Compound, System, Theory, Remark, "Free surface segregation energy, bulk RuAl substitutional site → RuAl fracture surface (negative when surface-bound) [eV]"
Mg substituting for Al at the coincidence interface of RuAl(110) with O-terminated α-quartz SiO2(0001), "one solute atom per 1.26 nm², matched at 10:6 surface cells, rotated by 0°, SiO2 strained by 1.1% and -1%", r²SCAN, "not checked against measurements; an idealized interface, with no sites tried inside the SiO2; the partner has distorted; may not be fully relaxed; the host has moments that may be an artifact; the interface was relaxed in a higher electronic state; the conductor would break within itself first; the fracture surfaces are metastable; the bare oxygen-rich face may have a lower form", -2.12